Calculated properties

CuPt-ordered Ga2AsSb, neutral hydrogen interstitial (H(i)), calculated in a cell of 28 atoms
functional: PBE
largest host-atom relaxation distance: 0.488 Å

monoclinic SnGeSb2Te5 in Cm, neutral lithium interstitial (Li(i)), calculated in a cell of 36 atoms
functional: PBEsol
largest host-atom relaxation distance: 0.155 Å

CdZnS2 in P-4m2, neutral S interstitial, 32-atom cell
functional: r2SCAN
largest host-atom relaxation distance: 1.115 Å

orthorhombic FeCoNi in Imm2, neutral boron interstitial (B(i)), calculated in a cell of 27 atoms
functional: LDA
largest host-atom relaxation distance: 0.157 Å

Hf3N4 in I-43d, neutral Cu interstitial, 28-atom cell
functional: r2SCAN
largest host-atom relaxation distance: 0.310 Å

tetragonal CaZrIn3Sn3 in P4mm, neutral native tin interstitial (Sn(i)), calculated in a cell of 32 atoms
functional: PBE
largest host-atom relaxation distance: 1.401 Å

trigonal Ge3C in P3m1, neutral vacant germanium site (Va(Ge)) (next to 1 C), calculated in a cell of 36 atoms
functional: LDA
largest host-atom relaxation distance: 0.528 Å

TiP-type ZrAs in P63/mmc, neutral hydrogen interstitial (H(i)), calculated in a cell of 32 atoms
functional: PBE
largest host-atom relaxation distance: 0.280 Å

cubic Ta in Im-3m, neutral native tantalum interstitial (Ta(i)), calculated in a cell of 32 atoms
functional: PBEsol
largest host-atom relaxation distance: 0.589 Å

rock-salt MgS in Fm-3m, neutral native sulfur interstitial (S(i)), calculated in a cell of 32 atoms
functional: PBEsol
largest host-atom relaxation distance: 0.965 Å

GeSiO4 in I-4, neutral H interstitial, under -2% of biaxial strain in the (001) plane, 30-atom cell
functional: PBEsol
largest host-atom relaxation distance: 0.581 Å

KNbO3 in Amm2, neutral H interstitial, 30-atom cell
functional: r2SCAN
largest host-atom relaxation distance: 0.286 Å

triclinic Sn2Si3C2Ge3 in P1, neutral vacant carbon site (Va(C)) (next to 1 Si), calculated in a cell of 30 atoms
functional: PBE
largest host-atom relaxation distance: 0.453 Å

tetragonal BaTiO3 in P4mm, neutral H interstitial, 40-atom cell
functional: PBEsol
largest host-atom relaxation distance: 0.164 Å

Sc4AlN5 in C2/m, neutral N interstitial, 30-atom cell
functional: PBEsol
largest host-atom relaxation distance: 0.854 Å

zinc-blende GaSb in F-43m, neutral Sb interstitial, 32-atom cell
functional: PBE
largest host-atom relaxation distance: 2.128 Å

orthorhombic CdHgBe3Se5 in Imm2, neutral vacant selenium site (Va(Se)) (site 5 of 5), calculated in a cell of 50 atoms
functional: PBE
largest host-atom relaxation distance: 0.785 Å

BaClBr in P4/nmm, neutral Br interstitial, 24-atom cell
functional: PBE
largest host-atom relaxation distance: 1.310 Å

rhombohedral HfZr3CN3 in R3m, neutral hydrogen interstitial (H(i)), calculated in a cell of 32 atoms
functional: PBE
largest host-atom relaxation distance: 0.103 Å

cubic Rb4VS4 in P-43m, neutral native sulfur interstitial (S(i)), calculated in a cell of 36 atoms
functional: PBE
largest host-atom relaxation distance: 1.143 Å

orthorhombic KFe2S3 in Cmcm, neutral native iron interstitial (Fe(i)), calculated in a cell of 24 atoms
functional: PBEsol
remark: doubtful
largest host-atom relaxation distance: 0.691 Å

trigonal In2GaP3 in P3m1, neutral native phosphorus interstitial (P(i)), calculated in a cell of 24 atoms
functional: PBEsol
largest host-atom relaxation distance: 1.150 Å

rhombohedral Ga2NP in R3m, neutral lithium interstitial (Li(i)), calculated in a cell of 28 atoms
functional: PBEsol
largest host-atom relaxation distance: 0.196 Å

Ti3Ta3Al2C4 in P-3m1, neutral Ti interstitial, 48-atom cell
functional: PBEsol
largest host-atom relaxation distance: 1.748 Å